Computed values

missing O atom near the interface of SiO<sub>2</sub> with 4H-SiC(11-20), 2-coordinated site (all Si) in amorphous SiO<sub>2</sub>, 4.0 Å away from interface 2 / TASK (remark: one site in one model; a metastable level in HSE06; not converged with the cell's size; the same calculation in HSE06 missed its lab check) / position of the +2/+1 charge transition level relative to the valence-band maximum of 4H-SiC: 0.74 eV
regular Si-O bond near the interface of SiO2 on Si(001), 0.7 Å into the amorphous SiO2 from interface 1, total charge 0, reaction: among the atoms of Si-O + H2O, a step that breaks O-H and forms Si-O and O-H / r2SCAN (remark: one path at one site in one model; the reactants have a lower arrangement; not checked against measurements) / initial-state energy on the reaction path, measured from the bare neutral site and isolated H<sub>2</sub>O: 0.17 eV